First-principles data

| compound | case | functional | remark | segregation energy from the film's middle (negative if favorable) [eV per Sr] |
|---|---|---|---|---|
| polar o-phase (Pca21) Hf0.5Zr0.5O2 (001) film with 6 layers of metal ions and vacuum on both sides | polar axis c, Hf and Zr in alternate planes, 1×2 cell, with 2 × (OH⁻ added on the positive face and H⁺ added on the negative face), doped with 1 Sr for Hf and 1 O vacancy per 53 Å² cell, dopants in the outermost cation layer at the polarization's positive face | one-shot HSE06 on r2SCAN+rVV10 orbitals and geometries | the same calculation in r2SCAN+rVV10 missed its lab check; includes a lasting rearrangement of the host; the doped film is only metastable with the dopants in the middle | -1.131 |